Computed values

We ran PET-OMat-S (machine-learned potential) on FePd₅ (space group Cmmm) and found that its GH is 58.76 GPa, its Young's modulus (Voigt–Reuss–Hill average) is 154.8 GPa, its isotropic Poisson ratio (VRH) is 0.317, its longitudinal wave speed cL in a polycrystal is 4.479 km s⁻¹, its shear sound speed (polycrystalline) is 2.317 km s⁻¹ and its θD from elastic constants is 314.1 K.
We ran MACE-MPA-0 (machine-learned potential) on CoGaGe (space group Pnma) and found that its GH is 55.73 GPa, its Young's modulus (Voigt–Reuss–Hill average) is 144.0 GPa, its isotropic Poisson ratio (VRH) is 0.292, its longitudinal wave speed cL in a polycrystal is 5.019 km s⁻¹, its shear sound speed (polycrystalline) is 2.719 km s⁻¹ and its θD from elastic constants is 368.1 K.
We ran SevenNet-0 (machine-learned potential) on K2PbTa2O7 (space group I4/mmm) and found that its GH is 51.19 GPa, its Young's modulus (Voigt–Reuss–Hill average) is 130.8 GPa, its C11 is 262.3 GPa, its C12 is 53.13 GPa, its C13 is 49.73 GPa and its C33 is 116.2 GPa.
We ran MACE-MPA-0 (machine-learned potential) on KCaTa2O6 (space group Fm-3m) and found that its GH is 88.14 GPa, its Young's modulus (Voigt–Reuss–Hill average) is 227.6 GPa, its C11 is 368.2 GPa, its C12 is 88.32 GPa, its C44 is 64.10 GPa and its isotropic Poisson ratio (VRH) is 0.291.